## NaLiWCl6 (P-31c)
r2SCAN+U results
formation energy: -1.5 eV/atom

## Ti2Te3 (P-31c)
r2SCAN+rVV10 results
formation energy: -0.9 eV/atom

## CrFeRh2 (Pmmm)
r²SCAN results
formation energy: -0.2 eV/atom

## RbTlS2 (I4/mcm)
r2SCAN+rVV10 results
formation energy: -0.8 eV/atom

## Zr4V2Zn3C3 (C2/c)
r²SCAN results
formation energy: -0.6 eV/atom

## Cs2TcI5Cl (I4mm)
r2SCAN+rVV10 results
formation energy: -1.1 eV/atom

## Cu8Ge3 (C2/m)
r²SCAN results
formation energy: 0.1 eV/atom

## BeCl2 (I41/acd)
r²SCAN results
formation energy: -1.7 eV/atom
measured: BeCl2 (phase not stated): formation enthalpy -494.3 kJ/mol (single crystal, 298.15 K, mean of two determinations, apparently mixed alpha and beta forms, calorimetry)

## AgMn5Br12 (C2/m)
r2SCAN+U+rVV10 results
formation energy: -1.1 eV/atom

## C2H2F3NO (P212121)
r2SCAN+rVV10 results
formation energy: -1.1 eV/atom

## C18H16O4S2 (P-1)
r2SCAN+rVV10 results
formation energy: -0.1 eV/atom

## Ce4O4I3Br (P4mm)
r2SCAN+rVV10 results
formation energy: -3.0 eV/atom

## CuP2 (Pna21)
r²SCAN results
formation energy: -0.1 eV/atom
measured: CuP2 (P21/c): formation enthalpy -29 kcal/mol (298 K)

## Ba2SeF2 (I4/mmm)
r2SCAN+rVV10 results
formation energy: -3.5 eV/atom

## CaPd6Au2 (P42/mnm)
r²SCAN results
formation energy: -0.3 eV/atom

## TlPuO4 (P21/c)
r2SCAN+U results
formation energy: -2.0 eV/atom